Computed values

r²SCAN predicts that C on Ga's site at the As core of the perfect 60° dislocation in gallium arsenide (GaAs) in No. 216 (Burgers vector 1/2⟨110⟩, line along ⟨110⟩, glide plane (111), core structure: glide set, with a 5/7 ring and a single period, one defect per 16.0 Å of line) (remark: not checked against measurements) has a charge transition level ε(+1/0) in the bulk, relative to the VBM of 0.85 eV.